Calculations on the ligand transfer F* + AlCl(CH3)2 → Cl* + AlF(CH3)2, which hands Cl to a top Ca atom (originally bonded to 7 F) on CaF2(111) (1.52 nm² cell) with r2SCAN+rVV10 yield a r(Cl-Ca) at the TS, bond formed of 3.89 angstrom, a r(Al-F) at the TS, bond formed of 1.74 angstrom, an Al-Cl separation at the saddle point (bond broken in the reaction) of 2.61 angstrom, a F–Ca separation at the saddle point (shortest of 3 bonds broken in the reaction) of 3.50 angstrom, a F–Ca separation at the saddle point (longest of 3 bonds broken in the reaction) of 6.98 angstrom and a lower bound on the imaginary frequency of the transition state of 92 cm-1.